Computed values

copper(I) dicyanamide (Cmcm), Ge-for-C substitution ($\mathrm{Ge_{C}}$), 1 in 12; HSE06+D3; lattice parameter a 3.634 Å; lattice constant b 6.137 Å; unit-cell edge length c 15.50 Å; average distance from the dopant site to its 2 nearest neighbors 1.730 Å; atomic volume change ΔΩ/Ω$_0$ -0.965 %
Hf$_3$S$_3$Se$_7$Ta$_2$ (P3m1), neutral Ta-site vacancy ($\mathrm{V_{Ta}}$) (site 2 of 2), 45-atom cell, from the pure elements; optB88-vdW (remark: doubtful: it includes the strain energy of another functional's geometry); formation energy E$_f$ 3.29 eV
C$_3$Si$_4$Sn (R3m), neutral Si-site vacancy ($\mathrm{V_{Si}}$) (next to 4 C), 32-atom cell; r2SCAN; average outward relaxation of the first-neighbor shell around the defect 0.272 Å; maximum change in position of a host atom 0.296 Å
IrO$_4$Ru (I4$_1$md), (110) surface, 8.9 Å film; r2SCAN+rVV10; density of states within about 0.2 eV of the Fermi energy 0.722 states/eV per atom
Nb2Rh3Zn (P4/mmm), (110) surface, 8.1 Å film; r2SCAN+SOC; density of states within about 0.2 eV of the Fermi energy 0.831 states/eV per atom
Ba$_2$MnO$_3$ (C2/c), F-for-O substitution ($\mathrm{F_{O}}$) (site 2 of 4), 1 in 12; PBEsol+U (remark: not the ground state); total magnetic moment per cell 19 μ_B; max. atomic spin moment m$_s$ 4.463 μ_B
AsHf (Cmcm), (001) surface, 4.4 Å film; PBEsol; surface energy γ 1.41 J m-2
Sc3Au2Cu (P4/mmm), (110) surface, 9.4 Å film; SevenNet-0 (machine-learned potential); surface energy γ 0.88 J m-2
Cd5Se4Te (I-4), (100) surface, 9.7 Å film; r2SCAN+D3(BJ); CBM depth below vacuum 4.36 eV
CuHfPd (P4/mmm); r2SCAN; formation enthalpy -0.54 eV per atom
Ni$_3$PtSi$_4$ (Pm); r2SCAN; atomic volume 12.7 A^3/atom
CoCu$_2$Ni$_2$ (C2); PBEsol; density of states within about 0.4 eV of the Fermi energy 1.059 states/eV per atom; electron spin polarization in an energy window around E$_F$ -54.52 %; max. atomic spin moment m$_s$ 1.654 μ_B